First-principles data

V_O near the a-Al2O3/a-SiO2 interface, 4.4 Å deep in the a-Al2O3 layer measured from interface 1, bonded to 3 Al | DFT-HSE06 (remark: one site in one model; a metastable level; includes a wider rearrangement of the stack; not converged with the cell's size; a lower structure may be missing; this method missed its lab check) | (+2/+1) charge transition level above the a-Al2O3 VBM 3.74 eV | thermodynamic transition level (+2/+1), energy below the conduction band minimum of amorphous Al2O3 1.70 eV | (+2/+1) charge transition level above the a-SiO2 VBM 4.26 eV | thermodynamic transition level (+2/+1), energy below the conduction band minimum of amorphous SiO2 3.22 eV